Calculated properties

## TlAgTe3 (thallium silver telluride) (space group C2/c, No. 15)
r2SCAN+rVV10 results
valence-band separation E_v1 − E_v2: 0.28 eV

## Sr2Al2Br (strontium aluminum bromide) (space group R-3m, No. 166)
r2SCAN+rVV10 results
average volume per atom: 30 Å³/atom

## Ti4VAl3 (space group Pmma)
r2SCAN meta-GGA results
formation enthalpy: -0.4 eV/atom

## Pb2PtF8 (lead platinum fluoride) (space group C2/m, No. 12)
r2SCAN meta-GGA results
electron band mass: 0.79 m_0

## KCu2Sc3Se6 (space group C2/m)
r2SCAN meta-GGA results
electron band mass: 0.93 m_0

## NaReCl6 (sodium rhenium chloride) (space group C2/m, No. 12)
r2SCAN+rVV10 results
electron band mass: 7.60 m_0

## intermetallic TiV2W (space group P4/mmm, No. 123)
r2SCAN meta-GGA results
electronic density of states at the Fermi level N(E_F): 0.84 per eV per atom

## MgCoCl4 (space group P2/m)
r2SCAN+U+rVV10 results
calculated electronic band gap: 3.3 eV

## V2Pd4Pt3 (space group C2/m)
r2SCAN meta-GGA results
mean Bader atomic volume of vanadium: 9.6 Å3
mean Bader atomic volume of palladium: 15.0 Å3
mean Bader atomic volume of platinum: 17.4 Å3

## C28H34N8O4Se2 (space group P-1, No. 2)
r2SCAN+rVV10 shifted to the HSE06 gap results
refractive index for 589 nm light polarised at an angle of 47° to the a-axis: 1.58
n(589 nm) at 43° from c: 2.02
refractive index for 589 nm light polarised at an angle of 43° to the a-axis: 2.20

## Na2NbO2(AsO4) (space group C2/c)
HSE06 hybrid DFT results
calculated E_g (direct): 5.00 eV
calculated electronic band gap E_g with SOC included: 5.00 eV

## AgAuTe (silver gold telluride) (space group C2/m, No. 12)
r2SCAN+rVV10 results
free-carrier plasma frequency: 2.04 eV
square root of the mean-square Fermi velocity: 5.90 ×10⁵ m/s
figure of merit ρ_0λ: 76.3 ×10⁻¹⁶ Ω m²
lowest plasma frequency ω_p: 1.89 eV
largest intraband plasma frequency: 2.25 eV
resistivity scaling figure of merit ρλ for the best axis: 61.1 ×10⁻¹⁶ Ω m²

## RbLaMgTe3 (rubidium lanthanum magnesium telluride) (space group Cmcm, No. 63)
r2SCAN+rVV10 results
density-of-states mass of conduction electrons: 0.72 m_0
effective density of states at the conduction band edge at room temperature: 1.5e+19 cm⁻³
energy separation to the next conduction band: 0.19 eV
hole effective mass: 1.0 m_0
density of states effective mass of holes: 2.5 m_0
effective density of states in the valence band at room temperature: 1e+20 cm⁻³

## intermetallic NiAuIn2 (space group Imm2, No. 44)
r2SCAN meta-GGA results
average volume per atom: 19 Å³/atom

## K2Ca2PoO6 (space group C2/m)
r2SCAN + SOC results
VB spin splitting: 0.00 meV
spin-splitting coefficient α_VB: 0.00 eV Å
conduction-band spin splitting: 0.00 meV
conduction band spin splitting parameter α_c: 0.00 eV Å

## Ti2Se (space group Pnma)
r2SCAN meta-GGA results
titanium 3d density of states at the Fermi energy per eV per titanium atom: 0.97
selenium 4p density of states at the Fermi energy per eV per selenium atom: 0.044